Computed values

crystal, space group, case, functional, computed E_gap [eV]
monoclinic ordered Sn0.5Ge0.5S0.5Te0.5, "Pm, no. 6", -, rVV10, 0.41
monoclinic SrCF(010) surface, "C2/m, no. 12", t_film = 4.1 Å, r2SCAN+rVV10, 3.74
orthorhombic Mg8PdAu2, "Immm, no. 71", -, GGA-PBEsol, 0.00
monoclinic Au2SiO3, "Cc, no. 9", -, r2SCAN meta-GGA, 1.33